Calculated properties

Crystal & Symmetry & Case & Method & Result & lab value \\
\hline
low cristobalite (silicon(IV) oxide) & - & - & GGA-PBEsol & lattice constant a 5.031 angstrom; lattice parameter c 7.015 angstrom; D$_{calc}$ 2.247 g/cm^3; mean nearest-neighbour distance 1.619 angstrom; average distance from Si to its 4 nearest neighbors 1.619 angstrom & a = 4.97, c = 6.92 Å (α cristobalite), density = 2.26 g/cm³ (cristobalite, X-ray density, phase in fly ash sintered at 1200 C, X-ray diffraction) \\
W4SSe7 & Pm & Bi substituting for Se (site 6 of 7), 14.3% Bi & PBE+D3(BJ) & lattice constant a 5.683 angstrom; cell parameter along the b axis 3.242 angstrom; lattice parameter c 13.23 angstrom; avg. dopant–NN distance (3 neighbors) 2.928 angstrom; relative variation of the volume per atom 3.787 % & - \\